{"compound": "gas-phase ion-pair formation e⁻ + ZnMe(OAc) → Zn(OAc)⁺ + CH3⁻ + e⁻", "method": "B2GP-PLYP-D3(BJ)//ωB97X-D3(BJ)", "remark": "not checked against measurements", "thermodynamic threshold (T = 0 K) [eV]": 11.08}
{"compound": "amorphous HfO2 with 6.7×10¹⁴ OH/cm²", "system": "reaction C3H9Si* + H2O → C3H10OSi + H* at a full inhibitor layer of methoxytrimethylsilane (bound by SiMe3(OMe) + H* → SiC3H9* + CH4O; 2.5 per nm²), in-plane cell area 1.19 nm², pressure of the gas 10 Pa", "method": "transition-state theory on rev-vdW-DF2//r2SCAN+rVV10", "remark": "r2SCAN+rVV10 missed its lab check on layers' densities and losses; one patch of a glass that a learned potential made; with estimated vibrations", "log10 of the net turnover frequency in s⁻¹ at 150 °C, neglecting competing reactions": -14.0, "log10 of the net turnover frequency in s⁻¹ at 250 °C, neglecting competing reactions": -11.3, "log10 of the net turnover frequency in s⁻¹ at 350 °C, neglecting competing reactions": -9.4, "log10 of the net turnover frequency in s⁻¹ at 450 °C, neglecting competing reactions": -8.0}
{"compound": "gas-phase reaction InMe2(NHtBu) → InMe2 + NHtBu", "method": "a collision-limit estimate on CCSD(T)//PBE0-D3(BJ)", "remark": "not checked against measurements", "log10 of an upper bound on the high-pressure rate constant in s⁻¹ at 200 °C": -13.3, "log10 of an upper bound on the high-pressure rate constant in s⁻¹ at 300 °C": -7.4, "log10 of an upper bound on the high-pressure rate constant in s⁻¹ at 400 °C": -3.3}
{"compound": "a-InGaZnO4 (cooling rate 3 K/ps)", "system": "Ga atom (bonded to 5 O; to 4 O without the defect; 3.60 Å from the defect) at an O vacancy holding one H (charge +1; as H on metal; the missing O was bonded to 2 In and 1 Zn; nearest metals Zn at 2.1 Å, In at 2.1 Å, In at 2.1 Å, Ga at 3.0 Å and Zn at 3.5 Å)", "method": "LAK on r2SCAN geometries", "remark": "such values missed their lab check; a learned potential made the glass", "⁷¹Ga QCC (C_Q) [MHz]": 18.8}
{"compound": "wurtzite-type AlN with magnesium substituted on 16.7% and hafnium on 16.7% of the cation sites", "system": "zero stress, one Al32Mg8Hf8N48 SQS supercell, coherent switching path through the planar layered-hexagonal structure", "method": "DFT-PBEsol", "remark": "the same calculation in r2SCAN+rVV10 missed its lab check; real films switch at far lower fields", "forward intrinsic coercive field (maximum-slope estimate from the switching path) [MV/cm]": 11.8, "Ec,int from the path's maximum slope, backward direction [MV/cm]": 11.6}
{"compound": "In,Nb-codoped polar orthorhombic Hf0.5Zr0.5O2 (Pca2₁) with 12.5% In and 12.5% Nb on the cation sites", "system": "zero stress, single Hf12Zr12In4Nb4O64 SQS, homogeneous polarization switching via the tetragonal phase", "method": "DFT-PBEsol", "remark": "not checked against measurements", "polarisation switching barrier [meV per formula unit]": 48.4, "energy difference between the reversed and initial states at fixed dopant positions [meV per formula unit]": -0.8, "Ps along c (ΔP/2) [μC cm⁻²]": 53.4}
{"compound": "orthorhombic AlAuCa", "space_group": "Pnma", "system": "r2SCAN-relaxed structure, b < a < c", "method": "LAK + Boltzmann transport with a constant mean free path", "remark": "the same calculation in r2SCAN missed its lab check", "effective carrier density derived from the magnitude of the averaged Hall coefficient at 295 K [×10²² cm⁻³]": 58.3, "Hall mobility at 295 K divided by the mean free path in nm [cm2/V·s]": 0.0528}
{"compound": "the aqueous reaction H3PO4 + [Si(OH)3(OAl(OH)3)]⁻ → Si(OH)3(OP(O)(OH)2) + [Al(OH)4]⁻", "system": "undissociated molecules at 1 mol/L in pure water, no explicit solvent", "method": "DLPNO-CCSD(T)/CBS//B3LYP-D4 plus ωB97M-V/SMD solvation", "remark": "checked against only a few measurements", "free energy of reaction ΔGr (T = 25 °C) [kJ/mol]": 30.7}
{"compound": "SF6 adsorbed on bare TiN(111), ending in Ti", "system": "coverage 1.08 per nm², intact", "method": "r2SCAN+rVV10", "remark": "the slab's magnetism is unchecked; the slab's magnetism is probably much exaggerated; at best metastable, as a reacted form is lower in r2SCAN+rVV10", "energy cost of deforming the surface to its adsorbed geometry [eV]": 0.00, "adsorbate distortion energy [eV]": 0.02, "interaction energy between the distorted adsorbate and distorted surface [eV]": -0.24, "nonlocal dispersion contribution to the adsorption energy [eV]": -0.21}
{"compound": "the reaction SiFI3* → SiFI2* + I* on Si-terminated hexagonal MoSi2(10-11)", "method": "RPBE//rev-vdW-DF2", "ETS relative to the gas-phase reactant [eV]": 0.95}
{"compound": "rhombohedral Pt2Te3", "space_group": "R-3m", "method": "DFT (r2SCAN)", "remark": "without dispersion, so weakly bound layers or chains may lie too far apart", "lattice parameter a (hexagonal setting) [Å]": 4.020, "hexagonal lattice constant c [Å]": 53.360}
{"compound": "gaseous SiMe(OMe)2⁺", "system": "singlet, cation of: dimethoxo(methyl)silicon", "method": "ωB97X-D3(BJ)", "Si–C distance (center to ligand) [Å]": 1.813, "Si–O distance (center to ligand) [Å]": 1.565, "angle between the Si–C and Si–O bonds [°]": 118, "θ(O–Si–O) [°]": 124}
{"compound": "cubic scandium trialuminide (Al3Sc)", "space_group": "Pm-3m", "system": "one O atom captured by the Sc monovacancy, oxygen absorbed from gaseous O2 at a site bordered by 3 Al, counting the cost of creating the vacancy by moving one Sc to its elemental phase", "method": "DFT (r2SCAN)", "remark": "not checked against measurements", "energy of solution ΔE_sol (ZPE not included) [eV]": -0.83, "dissolution energy including zero-point vibrational energy [eV]": -0.79}
{"compound": "bare W(110)", "system": "O atom (in C5MoO5; bonded to C; one of 3 alike) of the adsorbed product of the step Mo(CO)6 → Mo(CO)5* + CO*, coverage 0.88 per nm²", "method": "RPBE ΔSCF on r2SCAN+rVV10 geometries", "remark": "not checked against measurements; the product may have lower forms; a charge-transfer final state, so the main line may lie higher", "shift in oxygen 1s binding energy, referred to the vacuum level by adding the adsorbate-free surface's work function, from that of oxygen bonded to carbon in molybdenum hexacarbonyl vapor [eV]": -2.52}
{"compound": "the reaction Ti(CH3)Cl3* + Si* → Ti(CH3)Cl2* + SiCl* on Si-terminated C54-TiSi2(111)", "method": "r2SCAN+rVV10//rev-vdW-DF2", "remark": "this method puts whole depositions too far uphill; the surface itself rearranges; a pose that displaces a surface atom is lower", "reaction energy for separately adsorbed reactants and products [eV]": 0.29}
{"compound": "cubic nickel monoaluminide (NiAl)", "space_group": "Pm-3m", "system": "crystal surface cut parallel to the (4 4 -1) plane, unreconstructed stepped surface with (110) terraces, edge termination ranked second in stability by PBEsol at midpoint chemical potentials, minimum coordination number 7 (on Ni), Al-deficient by 0.5 atoms per period vs. bulk and terraces", "method": "RPBE on rescaled PBEsol geometries", "remark": "not checked against measurements", "surface energy (chemical potentials midway between the pure elements' limits) [J m-2]": 1.65}
{"compound": "amorphous 5:1:3 indium-gallium-zinc oxide", "system": "metal with a share of the trapped electrons at interstitial H (charge -1; with two electrons trapped on metals)", "method": "r2SCAN ΔSCF", "remark": "not checked against measurements; a learned potential made the glass; without the cell's charged background, about 0.2 eV higher per unit of positive charge; most sites may ionize in a larger cell; some sites aren't minima in HSE06; most sites include a lasting rearrangement of the glass; most sites are probably less stable than at charge +1", "ΔEB(In 3d) relative to the In average in the defect-free film (mean of 21 sites where the atom is In) [eV]": -0.36, "ΔEB(In 3d) relative to the In average in the defect-free film (minimum of 21 In sites) [eV]": -0.85, "In 3d binding energy minus its mean over In atoms in the defect-free film, highest of 21 sites where the atom in question is In [eV]": 0.08, "average In 3d chemical shift for indium bonded to 3 O (4 sites, relative to the mean indium binding energy in the defect-free film) [eV]": -0.35, "average In 3d chemical shift for indium bonded to 4 O (12 sites, relative to the mean indium binding energy in the defect-free film) [eV]": -0.38, "average In 3d chemical shift for indium bonded to 5 O (5 sites, relative to the mean indium binding energy in the defect-free film) [eV]": -0.30}
{"compound": "gaseous Zn(SH)2", "system": "name: bis(sulfanyl)zinc", "method": "ωB97X-D3(BJ)", "q_Hirshfeld(Zn) [e]": 0.45, "Hirshfeld charge q(SH) of each sulfanyl ligand [e]": -0.23}
{"compound": "alpha-quartz silicon dioxide", "system": "complex of Si-site C and H at an interstitial site, charge 0, spin 1/2, about C1 symmetry, nucleus: Si with 4 O at 1.61 to 1.65 Å, 2.66 Å from the atom with the most spin", "method": "r2SCAN on HSE06 geometries", "remark": "this charge is never the stable one", "integrated spin magnetization in the atom's Voronoi volume [electrons]": 0.004}
{"compound": "the aqueous cleavage of the Si-O bond of Si(OH)2-O in the ring Si(OH)2O(Si(OH)2O) (a cluster model of strained SiO2) by OH⁻", "system": "3 further explicit waters, etchant at 1 mol/L, associative path", "method": "ωB97M-V/C-PCM//B3LYP-D4", "remark": "this method missed its lab check", "ΔG‡ at 25 °C (maximum rise in G from the reactants or any prior minimum) [kJ/mol]": 40.7, "per-bond log10 TST rate (rate in s⁻¹) for 1 M etchant at T = 25 °C": 5.7}
{"compound": "Ce-doped tetragonal HfO2 (P42/nmc) with 6.25% of the cation sites substituted", "system": "polar-phase (001) in-plane lattice, ε∥ = -3%, this phase in its lowest-energy epitaxial orientation, single quasirandom Hf30Ce2O64 supercell", "method": "DFT (r2SCAN)", "remark": "the same calculation in r2SCAN+rVV10 missed its lab check; functionals disagree widely", "mean static dielectric constant at fixed strain": 65.7, "mechanically clamped static dielectric constant in the film's thickness direction, with the fourfold axis in that direction": 17.8, "smallest principal value of εr^S (static)": 17.8, "median principal value of the static relative permittivity tensor, constant strain": 72.0, "maximum principal value of the clamped static dielectric tensor (constant strain)": 107.2}
{"compound": "isolated neutral Be–Si atom pair", "system": "classical trajectories on the repulsive branch of the lowest potential curve found, at the stated c.m. energy", "method": "scalar-relativistic Hartree-Fock", "remark": "not checked against measurements", "σMT(E = 100 eV) [Å²]": 1.62, "σMT(E = 300 eV) [Å²]": 0.763, "σMT(E = 1000 eV) [Å²]": 0.287, "σMT(E = 3000 eV) [Å²]": 0.0902}
{"compound": "tellurium at the Σ5 (210)[001] symmetric tilt grain boundary in fcc copper", "system": "replacing the least crowded copper atom, one solute atom for every 0.86 nm²", "method": "DFT (r2SCAN)", "remark": "this method missed its lab check", "solute binding energy relative to a substitutional site in bulk Cu, negative if bound [eV]": -1.08}
{"compound": "tetragonal (P42/nmc) ZrO2 with Ge on 6.25% of the cation sites", "system": "clamped to the polar phase's (001) plane at +2% biaxial strain, in its own lowest orientation, one quasi-random Zr30Ge2O64 cell", "method": "r2SCAN+rVV10", "remark": "this method missed its lab check; the tetragonal cell is distorted, and is tetragonal only on average", "mean static dielectric constant at fixed strain": 23.9, "zero-frequency out-of-plane permittivity, strain-clamped, with in-plane fourfold axis": 27.5, "smallest principal value of εr^S (static)": 17.8, "median principal value of the static relative permittivity tensor, constant strain": 26.3, "maximum principal value of the clamped static dielectric tensor (constant strain)": 27.6}